DFT results

compound, space group, case, method, remark, substitution energy [eV]
Sr₃Ag₉In₂, "C2/m, monoclinic", "Mg_In, site fraction 1/4", PET-OMat-S (machine-learned potential), -, 0.0
Sc₃NiAu₂, "P4/mmm, tetragonal", "Cu_Ni, site fraction 1/4", optPBE-vdW, doubtful: it includes the strain energy of another functional's geometry, 0.5
TiSnPt₂Se₈, "P1̄, triclinic", "Cl_Se (site 4 of 4), site fraction 1/16", DFT (r2SCAN), doubtful: it includes the strain energy of another functional's geometry, -1.1
SrPdF6, R-3, "S substituting for F, 1 in 24", MS-B86bl, doubtful: it includes the strain energy of another functional's geometry, 3.7
ZrPdAs, "P31m, trigonal", "Nb_Zr, site fraction 1/9", rev-vdW-DF2, doubtful: it includes the strain energy of another functional's geometry, 1.5
Nb₂PtNi, "P4/mmm, tetragonal", "Zn_Ni, site fraction 1/8", DFT (PBEsol), -, 0.2
RaAgSF, "P4/nmm, tetragonal", "Zn_Ag, site fraction 1/8", DFT (r2SCAN), -, 0.7
Pt7Cu, Fm-3m, "Sb substituting for Pt (next to 2 Cu and 10 Pt), 1 in 28", PET-OMat-S (machine-learned potential), -, -0.4